DFT results

According to DFT (r2SCAN), Sc3Te (scandium telluride) (Pnma) has a per-atom electron population of the occupied Sc(3d) states of 2.0, an occupied Sc 3d band center relative to the Fermi level of -1.15 eV, a per-atom electron population of the occupied Te(5s) states of 1.7, an occupied Te 5s band center relative to the Fermi level of -12.90 eV, a per-atom electron population of the occupied Te(5p) states of 4.5 and an occupied Te 5p band center relative to the Fermi level of -4.74 eV. At the r2SCAN+rVV10 level, La6CoTe2 (lanthanum cobalt telluride) (P-62m) shows a per-atom electron population of the occupied Te(5s) states of 1.6, an occupied Te 5s band center relative to the Fermi level of -12.07 eV, a per-atom electron population of the occupied Te(5p) states of 4.2 and an occupied Te 5p band center relative to the Fermi level of -3.97 eV. According to DFT (r2SCAN), MnHf3Se6 (R-3) has a per-atom electron population of the occupied Mn(3d) states of 5.4, an occupied Mn 3d band center relative to the Fermi level of -3.63 eV, a per-atom electron population of the occupied Hf(5d) states of 2.9, a per-atom electron population of the occupied Se(4p) states of 4.6 and an occupied Se 4p band center relative to the Fermi level of -4.18 eV. At the DFT (r2SCAN) level, Th2CoNi (P21/m) shows a per-atom electron population of the occupied Ni(3d) states of 8.8 and an occupied Ni 3d band center relative to the Fermi level of -2.37 eV. At the DFT (r2SCAN) level, CsN2P (C2/c) shows a per-atom electron population of the occupied Cs(5p) states of 6.0, a band center ε_5p − E_VBM of occupied Cs states of -8.32 eV, a per-atom electron population of the occupied P(3p) states of 1.3, a band center ε_3p − E_VBM of occupied P states of -5.86 eV, a per-atom electron population of the occupied N(2p) states of 4.4 and a band center ε_2p − E_VBM of occupied N states of -3.29 eV. According to r2SCAN+rVV10, Hg3Ga4I4 (mercury gallium iodide) (C2/m) has a per-atom electron population of the occupied Hg(5d) states of 10, an occupied Hg 5d band center relative to the Fermi level of -6.91 eV, a per-atom electron population of the occupied Ga(4s) states of 1.9, an occupied Ga 4s band center relative to the Fermi level of -4.74 eV, a per-atom electron population of the occupied Ga(4p) states of 1.3 and a per-atom electron population of the occupied I(5p) states of 5.1. At the r2SCAN+rVV10 level, KAgYBr5 (potassium silver yttrium bromide) (C2/c) shows a per-atom electron population of the occupied K(3p) states of 6.0, a band center ε_3p − E_VBM of occupied K states of -12.53 eV, a per-atom electron population of the occupied Ag(4d) states of 9.9, a band center ε_4d − E_VBM of occupied Ag states of -1.86 eV, a per-atom electron population of the occupied Y(4d) states of 1.7 and a per-atom electron population of the occupied Br(4p) states of 5.5. At the DFT (r2SCAN) level, Ni3Zn3Ge (R-3m) shows a per-atom electron population of the occupied Ni(3d) states of 9.0, an occupied Ni 3d band center relative to the Fermi level of -2.12 eV, a per-atom electron population of the occupied Zn(3d) states of 10, an occupied Zn 3d band center relative to the Fermi level of -7.57 eV, a per-atom electron population of the occupied Ge(4s) states of 1.6 and an occupied Ge 4s band center relative to the Fermi level of -9.57 eV. At the DFT (r2SCAN) level, Th5Pb4 intermetallic (P6_3/mcm) shows a per-atom electron population of the occupied Pb(6p) states of 2.7 and an occupied Pb 6p band center relative to the Fermi level of -1.93 eV. At the DFT (r2SCAN) level, Y6TeSe3S2 (C2/m) shows a per-atom electron population of the occupied Y(4d) states of 2.2, a per-atom electron population of the occupied Te(5s) states of 1.6, an occupied Te 5s band center relative to the Fermi level of -13.10 eV, a per-atom electron population of the occupied Te(5p) states of 4.5, an occupied Te 5p band center relative to the Fermi level of -4.67 eV and a per-atom electron population of the occupied Se(4p) states of 4.6. According to r2SCAN+rVV10, BiTaTe2 (bismuth tantalum telluride) (P1) has a per-atom electron population of the occupied Te(5s) states of 1.8, an occupied Te 5s band center relative to the Fermi level of -11.86 eV, a per-atom electron population of the occupied Te(5p) states of 4.2 and an occupied Te 5p band center relative to the Fermi level of -3.52 eV. At the r2SCAN+U level, CoGa2O8Te (Cmmm) shows a per-atom electron population of the occupied Co(3d) states of 6.9, a band center ε_3d − E_VBM of occupied Co states of -3.69 eV, a per-atom electron population of the occupied Ga(4s) states of 0.5, a band center ε_4s − E_VBM of occupied Ga states of -6.33 eV, a per-atom electron population of the occupied Ga(4p) states of 0.7 and a band center ε_4p − E_VBM of occupied Ga states of -4.35 eV. At the r2SCAN+U level, CuO6SbTe (P-31c) shows a per-atom electron population of the occupied Te(5s) states of 0.8, an occupied Te 5s band center relative to the Fermi level of -11.91 eV, a per-atom electron population of the occupied Te(5p) states of 1.3, an occupied Te 5p band center relative to the Fermi level of -7.58 eV, a per-atom electron population of the occupied O(2p) states of 4.9 and an occupied O 2p band center relative to the Fermi level of -4.79 eV. At the DFT (r2SCAN) level, MnS2 (manganese sulfide) (P2_1/c) shows a per-atom electron population of the occupied Mn(3d) states of 5.9, a band center ε_3d − E_VBM of occupied Mn states of -1.64 eV, a per-atom electron population of the occupied S(3p) states of 4.3 and a band center ε_3p − E_VBM of occupied S states of -4.70 eV. According to DFT (r2SCAN), BiScIn2O6 (bismuth scandium indium oxide) (R3) has a per-atom electron population of the occupied In(5s) states of 0.6, a band center ε_5s − E_VBM of occupied In states of -5.42 eV, a per-atom electron population of the occupied In(5p) states of 0.7, a band center ε_5p − E_VBM of occupied In states of -3.69 eV, a per-atom electron population of the occupied O(2p) states of 5.0 and a band center ε_2p − E_VBM of occupied O states of -2.64 eV. According to r2SCAN+rVV10, RbGdMgTe3 (rubidium gadolinium magnesium telluride) (Cmcm) has a per-atom electron population of the occupied Rb(4p) states of 6.0, a band center ε_4p − E_VBM of occupied Rb states of -10.92 eV, a per-atom electron population of the occupied Gd(5d) states of 1.9, a per-atom electron population of the occupied Gd(4f) states of 7.1, a band center ε_4f − E_VBM of occupied Gd states of -5.04 eV and a per-atom electron population of the occupied Te(5s) states of 1.8. According to r2SCAN+rVV10, Ba2In3Bi5 intermetallic (Ibam) has a per-atom electron population of the occupied Ba(5p) states of 6.0, an occupied Ba 5p band center relative to the Fermi level of -14.57 eV, a per-atom electron population of the occupied In(5s) states of 1.3, an occupied In 5s band center relative to the Fermi level of -5.57 eV, a per-atom electron population of the occupied In(5p) states of 2.0 and a per-atom electron population of the occupied Bi(6s) states of 1.8. At the r2SCAN+U level, AgBiCo2F8 (silver bismuth cobalt fluoride) (Cmmm) shows a per-atom electron population of the occupied Ag(4d) states of 9.9, a band center ε_4d − E_VBM of occupied Ag states of -1.05 eV, a per-atom electron population of the occupied Bi(6s) states of 1.9, a band center ε_6s − E_VBM of occupied Bi states of -8.95 eV, a per-atom electron population of the occupied Bi(6p) states of 0.9 and a band center ε_6p − E_VBM of occupied Bi states of -5.92 eV. According to r2SCAN+rVV10, C11H12F3NO2 (P2_1) has a per-atom electron population of the occupied N(2p) states of 3.7, a band center ε_2p − E_VBM of occupied N states of -5.71 eV, a per-atom electron population of the occupied F(2p) states of 5.1 and a band center ε_2p − E_VBM of occupied F states of -6.14 eV. According to r2SCAN+rVV10, K2GaP2 (P21/c) has a per-atom electron population of the occupied K(3p) states of 6.0, a band center ε_3p − E_VBM of occupied K states of -14.54 eV, a per-atom electron population of the occupied Ga(4s) states of 1.1, a band center ε_4s − E_VBM of occupied Ga states of -7.22 eV, a per-atom electron population of the occupied Ga(4p) states of 2.0 and a per-atom electron population of the occupied P(3p) states of 4.1. At the r2SCAN+rVV10 level, U3ZrSb5 (P63/mcm) shows a per-atom electron population of the occupied U(6d) states of 2.6, a per-atom electron population of the occupied U(5f) states of 3.1, an occupied U 5f band center relative to the Fermi level of -0.84 eV, a per-atom electron population of the occupied Zr(4d) states of 3.1, an occupied Zr 4d band center relative to the Fermi level of -2.30 eV and a per-atom electron population of the occupied Sb(5s) states of 1.5. At the DFT (r2SCAN) level, La2Pd4In5 intermetallic (Fmmm) shows a per-atom electron population of the occupied La(5d) states of 2.0, an occupied La 5d band center relative to the Fermi level of -2.03 eV, a per-atom electron population of the occupied La(4f) states of 0.1, an occupied La 4f band center relative to the Fermi level of -1.69 eV, a per-atom electron population of the occupied Pd(4d) states of 9.3 and an occupied Pd 4d band center relative to the Fermi level of -3.01 eV. According to DFT (r2SCAN), RbSc(CO3)2 (C2/c) has a per-atom electron population of the occupied Rb(4p) states of 6.0, a band center ε_4p − E_VBM of occupied Rb states of -8.72 eV, a per-atom electron population of the occupied Sc(3d) states of 1.2, a band center ε_3d − E_VBM of occupied Sc states of -3.90 eV, a per-atom electron population of the occupied C(2p) states of 1.4 and a band center ε_2p − E_VBM of occupied C states of -5.89 eV. According to DFT (r2SCAN), Pd3InSn2 (Cmcm) has a per-atom electron population of the occupied Sn(5s) states of 1.5, an occupied Sn 5s band center relative to the Fermi level of -7.35 eV, a per-atom electron population of the occupied Sn(5p) states of 2.4 and an occupied Sn 5p band center relative to the Fermi level of -3.13 eV. At the DFT (r2SCAN) level, AlC2PTi4 (P-6m2) shows a per-atom electron population of the occupied P(3p) states of 3.8 and an occupied P 3p band center relative to the Fermi level of -3.39 eV. At the DFT (r2SCAN) level, CrAs (chromium arsenide) (P6_3/mmc) shows a per-atom electron population of the occupied Cr(3d) states of 4.9, an occupied Cr 3d band center relative to the Fermi level of -2.88 eV, a per-atom electron population of the occupied As(4s) states of 1.6, an occupied As 4s band center relative to the Fermi level of -11.75 eV, a per-atom electron population of the occupied As(4p) states of 3.8 and an occupied As 4p band center relative to the Fermi level of -3.82 eV. At the DFT (r2SCAN) level, Nb3Ru4Sn intermetallic (Pmma) shows a per-atom electron population of the occupied Sn(5p) states of 2.7 and an occupied Sn 5p band center relative to the Fermi level of -4.57 eV. According to DFT (r2SCAN), Fe10Al6B (iron aluminum boride) (P-31m) has a per-atom electron population of the occupied Fe(3d) states of 6.8, an occupied Fe 3d band center relative to the Fermi level of -2.82 eV, a per-atom electron population of the occupied Al(3p) states of 2.6, an occupied Al 3p band center relative to the Fermi level of -3.80 eV, a per-atom electron population of the occupied B(2p) states of 2.8 and an occupied B 2p band center relative to the Fermi level of -4.22 eV. According to r2SCAN+rVV10, C7H5F2NO (P2_1/c) has a per-atom electron population of the occupied C(2p) states of 2.6, a band center ε_2p − E_VBM of occupied C states of -4.78 eV, a per-atom electron population of the occupied H(1s) states of 0.6, a band center ε_1s − E_VBM of occupied H states of -6.09 eV, a per-atom electron population of the occupied O(2p) states of 4.7 and a band center ε_2p − E_VBM of occupied O states of -2.60 eV. At the DFT (r2SCAN) level, MgAu4Zn2In (R-3m) shows a per-atom electron population of the occupied Au(5d) states of 9.8, an occupied Au 5d band center relative to the Fermi level of -5.16 eV, a per-atom electron population of the occupied Zn(3d) states of 10, an occupied Zn 3d band center relative to the Fermi level of -7.92 eV, a per-atom electron population of the occupied In(5s) states of 1.4 and an occupied In 5s band center relative to the Fermi level of -6.33 eV. According to DFT (r2SCAN), Ca2MgIn9 intermetallic (P4/mmm) has a per-atom electron population of the occupied In(5s) states of 1.3, an occupied In 5s band center relative to the Fermi level of -5.08 eV, a per-atom electron population of the occupied In(5p) states of 2.1 and an occupied In 5p band center relative to the Fermi level of -3.02 eV. According to DFT (r2SCAN), Mo2RhIr5 intermetallic (Amm2) has a per-atom electron population of the occupied Mo(4d) states of 5.1, an occupied Mo 4d band center relative to the Fermi level of -3.72 eV, a per-atom electron population of the occupied Rh(4d) states of 8.1, an occupied Rh 4d band center relative to the Fermi level of -3.64 eV, a per-atom electron population of the occupied Ir(5d) states of 7.8 and an occupied Ir 5d band center relative to the Fermi level of -4.06 eV.